Computed values

The (001) surface plane of Al$_4$Li$_9$ (No. 12) (5.2 Å film) was studied in PET-OMat-S (machine-learned potential), where its surface formation energy equals 0.52 J/m^2.
Within PBEsol, the (010) surface plane of WTaGeSi$_3$ (No. 38) (6.9 Å film) is found to have a surface formation energy of 2.35 J/m^2.
The (100) surface plane of Cd$_4$MgSSe$_4$ (No. 44) (8.5 Å film) was studied in PBE+D3 (remark: doubtful: it includes the strain energy of another functional's geometry), where its surface formation energy equals 0.56 J/m^2.
Within PBE, the (110) surface plane of zinc blende CdSe (No. 216) (13.1 Å film) is found to have a surface formation energy of 0.27 J/m^2.
The (100) surface of Ag2NiSn (Pmn21) (6.8 Å film) was studied in PET-OMat-S (machine-learned potential), where its surface formation energy equals 0.70 J/m^2.
Within PBEsol, the (11$\bar{2}$0) surface plane of GaScN$_2$ (No. 156) (6.7 Å film) is found to have a surface formation energy of 1.47 J/m^2.
Within r²SCAN, the (11$\bar{2}$0) surface plane of Ga$_2$NAs (No. 156) (5.4 Å film) (remark: doubtful: it includes the strain energy of another functional's geometry) is found to have a surface formation energy of 0.43 J/m^2.
The (110) surface plane of CuAl (No. 123) (9.8 Å film) was studied in PBEsol, where its surface formation energy equals 1.29 J/m^2.
The (10$\bar{1}$0) surface plane of δ′-NbN (No. 194) (10.2 Å film) was studied in PBEsol, where its surface formation energy equals 2.59 J/m^2.
The (100) surface plane of Zn$_3$S$_2$Se (No. 44) (3.9 Å film) was studied in PBE+D4 (remark: doubtful: it includes the strain energy of another functional's geometry), where its surface formation energy equals 0.51 J/m^2.
In experiments on GaP (zinc-blende, F-43m), the surface energy is 1.9 J/m² ((110) face). The (0001) surface plane of GaP (No. 166) (19.3 Å film) was studied in LDA (remark: doubtful: it includes the strain energy of another functional's geometry), where its surface formation energy equals 1.66 J/m^2.
Within r²SCAN, the (11$\bar{2}$0) surface plane of ZnHgSSe (No. 160) (8.1 Å film) (remark: doubtful: it includes the strain energy of another functional's geometry) is found to have a surface formation energy of 0.30 J/m^2.